Simulation summary

r2SCAN+rVV10, from the optical spectrum run on LuCI (C2/m, #12) finished: intraband plasma frequency = 3.16 eV
PBEsol, from the optical spectrum run on BaCu2Si (R-3m), wavelength: 555, thickness: 10 finished: intraband plasma frequency = 4.68 eV
r2SCAN+rVV10, from the optical spectrum run on Pt₃ZnAl₅ (I-4m2, #119) finished: intraband plasma frequency = 7.23 eV
r2SCAN, from the optical spectrum run on SrPt₂Si₂ (P4/nmm, #129) finished: intraband plasma frequency = 4.95 eV